Calculated properties

Compound & Case & Functional & Remark & Initial-state chemical shift of the Ga 1s binding energy from its mean in the defect-free film [eV] & Initial-state Ga 1s core-level binding energy shift relative to the same atom in the defect-free structure [eV] \\
\hline
a-InGaZnO4 (cooling rate 270 K/ps) & Ga atom (bonded to 5 O; 2.90 Å from the defect) at interstitial H (charge -1; as a hydroxyl; nearest metals Ga at 2.3 Å, Ga at 2.6 Å, In at 2.9 Å, Ga at 2.9 Å and Zn at 3.0 Å) & r²SCAN & not checked against measurements; a learned potential made the glass; metals trap two of the electrons, and in HSE06 such forms are almost never as stable as charge +1; includes a lasting rearrangement of the glass; without the cell's charged background, about 0.2 eV higher per unit of positive charge; with the core hole its sign may differ & -0.01 & -0.08 \\